Formula & Space group & Method & Calculated band gap including spin-orbit coupling [eV] \\
\hline
Ba2RuAuN & P4/mmm & HSE06 & 0.00 \\
La4GaTeS2 & P2/m & r2SCAN+rVV10 & 0.00 \\